According to r2SCAN+rVV10, the band of the Si-O stretch of OH bonded to Si (mixed with the motion of the slab's own bonds; 3 modes per cell) on amorphous SiO2 slab bearing 4.1 OH per square nanometer of surface (1.5 nm² cell) (remark: such values missed their lab check in r2SCAN+rVV10; one small patch, and a learned potential made the glass) has a lowest harmonic frequency in the band of 926 cm-1, a harmonic vibrational frequency of the band's highest mode of 962 cm-1, a band position in the harmonic approximation with the electric vector perpendicular to the surface of 949 cm-1 and a band position (harmonic, electric vector parallel to the surface) of 929 cm-1.
At the r2SCAN+rVV10 level, the band of the antisymmetric deformation of CH3 bonded to C (2 modes per cell) at the reacting site after the step N-H* + Si(nPr)Cl3 → N-Si(nPr)Cl2* + HCl on β-Si3N4(0001) covered with NH2 (6.0 nm⁻²) and NH (6.0 nm⁻²) (1.5 nm² cell) (remark: such values missed their lab check in r2SCAN+rVV10; the product may have lower forms) shows a lowest harmonic frequency in the band of 1479 cm-1 and a harmonic vibrational frequency of the band's highest mode of 1487 cm-1.
At the r2SCAN+rVV10 level, the band of the bend of SiH bonded to four Si (2 modes per cell) at the reacting site after the step SiH3CH3(g) → SiH2CH3* + H* (at an adatom and the nearest rest atom (bare Si and bare Si)) on clean Si(111)-2×2 with adatoms (1.5 nm² cell) (remark: the product may have lower forms) shows a lowest harmonic frequency in the band of 572 cm-1 and a harmonic vibrational frequency of the band's highest mode of 577 cm-1.
At the r2SCAN+rVV10 level, the band of the bend of GeH bonded to three Ge (2 modes per cell) at the reacting site before the step SiH2Cl2(g) → SiHCl2* + H* (at two bonded surface atoms (bare Ge and bare Ge)) on Ge(110) covered with hydrogen except at the reacting site (1.4 nm² cell) shows a lowest harmonic frequency in the band of 566 cm-1 and a harmonic vibrational frequency of the band's highest mode of 580 cm-1.
At the r2SCAN+rVV10 level, the band of the skeletal bend at CH bonded to two C (mixed with the skeletal bend at C bonded to two C and N; the 2nd highest in wavenumber of 3 such; 2 modes per cell) at the reacting site after the step OH* + aniline → NHPh* + H2O on hydroxylated monoclinic HfO2(-111) with terminal and bridging OH densities of 2.3 and 2.3 nm⁻² respectively (1.3 nm² cell) (remark: such values missed their lab check in r2SCAN+rVV10; the product may have lower forms) shows a lowest harmonic frequency in the band of 597 cm-1 and a harmonic vibrational frequency of the band's highest mode of 631 cm-1.